DFT results

r2SCAN run on In-Zn-O in the amorphous phase (In:Zn at. ratio 5:1), In atom (bonded to 5 O; 2.57 Å from the defect) at an O vacancy holding two H (charge 0; as two H on metals; the missing O was bonded to 3 In; nearest metals In at 1.8 Å, In at 2.2 Å, In at 2.3 Å, In at 3.1 Å and In at 3.3 Å) (remark: such values missed their lab check, which had only other elements; a learned potential made the glass; includes a lasting rearrangement of the glass) finished: quadrupole coupling C_Q of ¹¹⁵In = -151 MHz, field-gradient asymmetry η = 0.55